pristine (0001) facet of Ru, ordered monolayer of the carboxylic acid C8H8O2 (R-COOH → RCOO* + ½ H2, R = benzyl), 4.54 molecules/nm², 2 per cell
functional: BEEF-vdW on rev-vdW-DF2 geometries
remark: not checked against measurements
monolayer formation energy per molecule from the uncoated substrate and the vapor (negative values favorable): -0.99 eV
substrate workfunction (WF) before SAM deposition: 5.23 eV